Simulation summary

formula & system & functional & remark & result \\
\hline
pristine MgO (100) facet & intact adsorbed HfCp(NMe2)3, adsorbed at an areal density of 0.71/nm² & r²SCAN on r²SCAN+rVV10 geometries & - & vacuum level (VL) shift due to the adsorbate, referenced to the adsorbate-free surface -0.57 eV \\
Sc,V-codoped polar orthorhombic ZrO₂ (Pca2₁) with 3.12% Sc and 3.12% V on the cation sites & zero stress, single Zr₃₀ScVO₆₄ SQS, homogeneous polarization switching via the tetragonal phase & GGA-PBEsol & the same calculation in r2SCAN+rVV10 missed its lab check; probably an upper bound; real films switch at far lower fields & intrinsic coercive field for forward switching, from the steepest slope of the energy path 9.1 MV/cm; intrinsic coercive field from max. dE/dP along the path, backward switching 8.7 MV/cm \\
substitutional Ga at a top-layer Co site of the Co/Si-terminated CoSi₂(110) surface & - & r²SCAN+rVV10 on rescaled rev-vdW-DF2 geometries & the same calculation in rev-vdW-DF2 missed its lab check on pure metals & Ga_Co defect formation energy with chemical potentials from gas-phase GaH₃ minus 3/2 H₂ for Ga and the ferromagnetic elemental solid for Co -1.19 eV; ΔE_seg (this site minus the equivalent site at 3.8 Å depth) -1.85 eV \\
gaseous Pd(OAc)2 & name: bis(acetato)palladium & binary-encounter-Bethe (BEB) theory on G0W0 levels//ωB97X-D3(BJ) & not checked against measurements & electron-impact ionization rate constant (Maxwellian EEDF, Te = 2 eV) 3.8e-16 m³/s; electron-impact ionization rate constant (Maxwellian EEDF, Te = 3 eV) 3.4e-15 m³/s; electron-impact ionization rate constant (Maxwellian EEDF, Te = 5 eV) 2.4e-14 m³/s; electron-impact ionization rate constant (Maxwellian EEDF, Te = 10 eV) 1.3e-13 m³/s \\